Simulation summary

| Formula | Space group | System | Functional | Result |
|---|---|---|---|---|
| CuSi2Sr | Pnma | - | r²SCAN | Im ε_inter at ħω = 3 eV 14; Im ε_inter at ħω = 5 eV 7.9 |
| CrNiO5P | C2/c | - | r²SCAN+U | saturation magnetic polarisation J_s 0.14 T |
| AcLaP2Pd2 | P-3m1 | - | HSE | calculated band-gap energy 0.0 eV |
| C12H12N2O4 | P-1 | - | r²SCAN+rVV10 | volume per atom 9 Å3/atom |
| Ba2F11Ni2Rb | I4/mmm | - | r²SCAN+U | enthalpy of formation -3.0 eV per atom |
| Cu2PdPtSc4 | R-3m | - | r²SCAN | Sc 3d orbital occupancy per atom 1.9; occupied Sc 3d band center relative to the Fermi level -2.32 eV; Pd 4d orbital occupancy per atom 9.3; occupied Pd 4d band center relative to the Fermi level -3.75 eV; Pt 5d orbital occupancy per atom 9.0; occupied Pt 5d band center relative to the Fermi level -4.00 eV |
| S8ScSr3Y3 | R-3m | - | r²SCAN | modulus of elasticity in shear 41.8 GPa; Young modulus 103 GPa; transverse contraction ratio 0.24; calculated density 3.72 g/cm3; bulk modulus B 65.7 GPa; elastic anisotropy (universal index) 0.69 |
| MnNiO6Sc2 | P21/c | - | r²SCAN+U | Ni 3d orbital occupancy per atom 8.2; occupied Ni 3d band center relative to the valence band maximum -2.77 eV; Mn 3d orbital occupancy per atom 4.8; occupied Mn 3d band center relative to the valence band maximum -4.16 eV; Sc 3d orbital occupancy per atom 1.2; occupied Sc 3d band center relative to the valence band maximum -3.28 eV |
| RbCoRhCl6 | C2 | - | r²SCAN+U+rVV10 | CBM effective mass 9.80 m0 |
| C7H5FO2 | P21/c | - | r²SCAN+rVV10 | conduction-band density-of-states effective mass 4.7 m0; CB effective density of states at 300 K 2.5e+20 cm⁻³; E_CB2 − E_CB1 0.00 eV; hole eff. mass 2.8 m0; m*_DOS,h 6.4 m0; hole effective density of states (Nv) at 300 K 4.1e+20 cm⁻³ |
| Mg2NbPt3Sb3 | Cc | - | r²SCAN | Nb-site V_zz -0.93 ×10²¹ V/m²; EFG asymmetry (Nb) 0.42; Nb quadrupolar coupling constant C_Q (absolute value) 7.20 MHz; position of the highest-frequency peak in the niobium NQR spectrum 1.18 MHz |
| Ba2Br2FH | P-4m2 | - | r²SCAN+rVV10 | enthalpy of formation -2.6 eV per atom |
| L-FMg2N | - | - | r²SCAN | elastic modulus c11 225 GPa; elastic modulus c12 121 GPa; elastic modulus c13 62.2 GPa; elastic modulus c33 136 GPa; elastic modulus c44 88.3 GPa; elastic modulus c66 129 GPa |
| RbAg2TeBr8 | P-1 | - | r²SCAN+rVV10 | calculated band-gap energy 0.1 eV |
| BaGePt2 | Pnma | - | r²SCAN | 5d-projected local density of states at the Fermi level per eV per barium atom 0.40; 5d-projected local density of states at the Fermi level per eV per platinum atom 0.23; 4s-projected local density of states at the Fermi level per eV per germanium atom 0.038; 4p-projected local density of states at the Fermi level per eV per germanium atom 0.55 |
| Pt2GeO6 | C2/m | - | r²SCAN+rVV10 | elastic modulus c44 77.6 GPa; elastic modulus c55 106 GPa; elastic modulus c66 90.6 GPa; elastic modulus c15 91.1 GPa; elastic modulus c25 40.5 GPa; elastic modulus c35 94.2 GPa |
| C13H9N5O5Zn | C2/c | - | r²SCAN+rVV10 | enthalpy of formation -0.2 eV per atom |
| LiNpSe3Tl | Cmcm | - | r²SCAN+rVV10 | nearest-neighbour Li–Se distance 2.50 angstrom; nearest-neighbour Np–Se distance 2.83 angstrom; nearest-neighbour Tl–Se distance 3.24 angstrom |
| iron tungstate | Pbcn | - | r²SCAN+U | abs(m_spin) on Fe (SOC) 3.46 μB |
| AcBaMnO4 | I4mm | - | r²SCAN+U | magnetic moment per atom 0.6 μ_B/atom |
| CaCl6K2Pb | P21/c | - | r²SCAN+rVV10 | enthalpy of formation -2.2 eV per atom |
| Pd4AgZn15 | P4/mmm | - | r²SCAN | worst-axis resistivity scaling figure of merit ρ_0 × λ 10.8 ×10⁻¹⁶ Ω m² |
| Cl6NpSnTl | P-31c | - | r²SCAN+U | distance to the convex hull 69 meV atom⁻¹; calculated density 4.12 g/cm3 |
| FeNb6Sn | Pm-3 | 119Sn Mössbauer spectrum | r²SCAN | δ_IS (Sn, rel. to CaSnO3 or SnO2) 1.46 mm/s; quadrupole splitting (QS) at the Sn site -0.01 mm/s; Sn-site V_zz 0.133 ×10²¹ V/m²; EFG asymmetry (Sn) 0.05 |
| Li4O6ScU | C2 | - | r²SCAN+U | Sc-site V_zz 1.14 ×10²¹ V/m²; EFG asymmetry (Sc) 0.39; Sc quadrupolar coupling constant C_Q (absolute value) 6.06 MHz; position of the highest-frequency peak in the scandium NQR spectrum 1.28 MHz |
| GeS2Se2Sr2 | P21/m | - | r²SCAN+rVV10 | occupied S 3p band center relative to the valence band maximum -2.41 eV |
| V5Cr4Ni | P4/mmm | - | r²SCAN | plasma energy 4.24 eV; v_F,rms 3.24 ×10⁵ m/s; resistivity–mean free path product (ρλ) 9.86 ×10⁻¹⁶ Ω m²; ω_p,min 3.45 eV; largest principal value of ω_p 4.59 eV; ρλ product along the best axis 8.29 ×10⁻¹⁶ Ω m² |
| F4SnV | Cmmm | - | r²SCAN+U | mean atoms-in-molecules (AIM) charge on Sn 1.67 e; mean atoms-in-molecules (AIM) charge on V 1.63 e; mean atoms-in-molecules (AIM) charge on F -0.82 e |
| NiO8V3 | C2 | - | r²SCAN+U | ∂E_g/∂p 452 meV/GPa; calculated band-gap deformation potential dE_g/d ln V -0.70 eV; calculated volume deformation potential of the minimum direct band gap -0.42 eV; d ln M/d ln V -0.08; bulk modulus B 1.6 GPa |
| LiNpO8Sb2 | Cmmm | - | r²SCAN | enthalpy of formation -2.1 eV per atom |
| Ag7In2Mg3 | I4/mmm | - | r²SCAN | wavelength of the reflectance dip 650 nm; reflectivity at the dip 51 % |
| NTi3 | R-3c | - | r²SCAN | reflectivity for light of wavelength 450 nm 48 %; reflectivity for light of wavelength 550 nm 54 %; reflectivity for light of wavelength 633 nm 53 %; reflectivity for light of wavelength 650 nm 54 % |